Calculated properties

Task: estimate the SevenNet-0 (machine-learned potential) result for ZrC12 (space group Fm-3m).
Answer: formation energy per atom 1.38 eV atom⁻¹

Task: estimate the PBEsol result for Cd6SSeTe4 (space group Cm, monoclinic).
Answer: formation energy per atom -0.35 eV atom⁻¹